First-principles data

- Sc₂AlN₃ (Imm2): PW91 mean electron effective mass 0.96 electron masses
- W₂Mn₃Si (P6₃/mmc), spins ferromagnetic: DFT (PBEsol) formation energy -0.28 eV per atom
- RuRh (R3̄m), -2.25% biaxial strain in the (11-20) plane, other dimensions held: revTPSS mean Fermi velocity 6.445 10⁵ m/s, energy relative to the unstrained cell 37.78 meV/atom, mean in-plane stress, positive in tension -20.50 GPa
- Pb₂CuWS₆ (I4/m): DFT (PBEsol) volume 20.1 Å³ per atom